{"formula": "sodium calcium cobalt fluoride (NaCaCo₂F₇)", "sg": "Imma", "xc": "r²SCAN+U", "total magnetic moment per atom [μB/atom]": 0.00}
{"formula": "Rb₂SeBr₆", "sg": "Fm3̄m", "xc": "rev-vdW-DF2", "total magnetic moment per atom [μB/atom]": 0.00}
{"formula": "Ba₃FeTe₂I₄", "sg": "P4₂/m", "xc": "r²SCAN+rVV10", "total magnetic moment per atom [μB/atom]": 0.00}
{"formula": "Pb2CdF6", "sg": "P31c", "xc": "r²SCAN", "total magnetic moment per atom [μB/atom]": 0.00}
{"formula": "lutetium gallium germanide (Lu₂GaGe₂)", "sg": "P4/mbm", "xc": "r²SCAN", "total magnetic moment per atom [μB/atom]": 0.00}
{"formula": "Ba2CoSi2O7", "sg": "P-421m", "xc": "r²SCAN", "remark": "the magnetic order is undecided", "total magnetic moment per atom [μB/atom]": 0.00}
{"formula": "lutetium silver hydride (Lu₂AgH₂)", "sg": "I4/mmm", "xc": "r²SCAN+D3", "total magnetic moment per atom [μB/atom]": 0.00}
{"formula": "GdSI", "sg": "Pmmn", "xc": "r²SCAN+D3", "total magnetic moment per atom [μB/atom]": 0.00}
{"formula": "barium manganese fluoride (Ba₂MnF₆)", "sg": "Fm3̄m", "xc": "GGA-PBE", "total magnetic moment per atom [μB/atom]": 0.00}
{"formula": "potassium lead lutetium fluoride (KPbLuF₆)", "sg": "P6̄", "xc": "GGA-PBE", "total magnetic moment per atom [μB/atom]": 0.00}
{"formula": "nickel platinum oxide (Ni₂PtO₄)", "sg": "Cmmm", "xc": "r²SCAN+U", "total magnetic moment per atom [μB/atom]": 0.00}
{"formula": "gallium hafnium tantalum oxide (GaHfTaO₆)", "sg": "Cc", "xc": "GGA-PBE", "total magnetic moment per atom [μB/atom]": 0.00}
{"formula": "Co-Al compound Co₇Al", "sg": "Fm3̄m", "xc": "r²SCAN", "total magnetic moment per atom [μB/atom]": 1.46}
{"formula": "Zr₂SBr₂", "sg": "R3̄m", "xc": "r²SCAN+rVV10", "total magnetic moment per atom [μB/atom]": 0.00}
{"formula": "Na4B2O3Te2", "sg": "P321", "xc": "GGA-PBE", "total magnetic moment per atom [μB/atom]": 0.00}
{"formula": "nickel beryllium antimonide (Ni₃Be₂Sb₂)", "sg": "R3̄m", "xc": "r²SCAN", "total magnetic moment per atom [μB/atom]": 0.00}
{"formula": "ThGeTe₄", "sg": "Cmc2₁", "xc": "r²SCAN+rVV10", "total magnetic moment per atom [μB/atom]": 0.00}
{"formula": "SmOCl (samarium oxychloride)", "sg": "R3̄m", "xc": "r²SCAN+rVV10", "remark": "4f moments left out", "total magnetic moment per atom [μB/atom]": 0.00}
{"formula": "calcium zirconium iodide (Ca₂ZrI₆)", "sg": "P2/m", "xc": "r²SCAN+rVV10", "total magnetic moment per atom [μB/atom]": 0.00}
{"formula": "RbAl(SO₄)₂ (rubidium aluminum sulfate)", "sg": "P3̄", "xc": "r²SCAN+rVV10", "total magnetic moment per atom [μB/atom]": 0.00}
{"formula": "Cr3Te4", "sg": "C2/m", "xc": "r²SCAN", "total magnetic moment per atom [μB/atom]": 1.43, "experiment": "saturation moment per atom 0.857 μB (approximate, printed per Cr atom)"}
{"formula": "cesium sodium sulfide (CsNaS)", "sg": "P2₁3", "xc": "r²SCAN", "total magnetic moment per atom [μB/atom]": 0.00}
{"formula": "LaOI (lanthanum oxyiodide)", "sg": "P4/nmm", "xc": "rev-vdW-DF2", "total magnetic moment per atom [μB/atom]": 0.00}
{"formula": "Li4Zn3Pb", "sg": "I-42d", "xc": "r²SCAN", "total magnetic moment per atom [μB/atom]": 0.00}
{"formula": "Li4Ba3Sb4", "sg": "Immm", "xc": "GGA-PBE", "total magnetic moment per atom [μB/atom]": 0.00}
{"formula": "AgCuSe (copper silver selenide)", "sg": "C2/m", "xc": "r²SCAN", "total magnetic moment per atom [μB/atom]": 0.00}
{"formula": "GeHCl3", "sg": "Pnma", "xc": "r²SCAN+D4", "total magnetic moment per atom [μB/atom]": 0.00}
{"formula": "lithium vanadium molybdenum oxide (Li₅V₂Mo₃O₁₀)", "sg": "C2/m", "xc": "r²SCAN+U+rVV10", "remark": "the magnetic order is undecided", "total magnetic moment per atom [μB/atom]": 0.05}
{"formula": "La-Mg-Co-Ni compound LaMgCo₂Ni₂", "sg": "Imm2", "xc": "r²SCAN", "total magnetic moment per atom [μB/atom]": 0.53}
{"formula": "TeO₃ (tellurium trioxide)", "sg": "Imma", "xc": "r²SCAN", "total magnetic moment per atom [μB/atom]": 0.00}
{"formula": "MnCoIrSi", "sg": "F-43m", "xc": "r²SCAN", "total magnetic moment per atom [μB/atom]": 1.25}
{"formula": "cesium palladium fluoride (CsPdF₅)", "sg": "P1̄", "xc": "r²SCAN+rVV10", "total magnetic moment per atom [μB/atom]": 0.00}